Simulation summary

La6SbBiAs4 (C2)
functional: PET-OMAD-S (machine-learned potential)
volume: 30.9 Å³/atom

tetragonal Ba$_{2}$Cu$_{3}$BiO$_{6}$ (P4/mmm, No. 123), (101) face, t$_{film}$ = 7.3 Å
functional: r²SCAN
work function: 3.22 eV